DFT results

compound & case & method & remark & initial-state indium 1s core-electron binding energy minus its mean value in the film without defects [eV] & change in the atom's initial-state In 1s binding energy on introducing the defect [eV] \\
\hline
amorphous InGaZnO4 & In atom (bonded to 6 O; 3.35 Å from the defect) at an O vacancy holding one H (charge -1; as H on metal; the missing O was bonded to 2 In, 1 Ga and 1 Zn; nearest metals Zn at 1.6 Å, Ga at 2.2 Å, In at 2.4 Å, Ga at 3.1 Å and In at 3.3 Å) & DFT-r2SCAN & not checked against measurements; a learned potential made the glass; metals trap two of the electrons, and in HSE06 such forms are almost never as stable as charge +1; without the cell's charged background, about 0.2 eV higher per unit of positive charge; with the core hole its sign may differ & 0.15 & 0.17 \\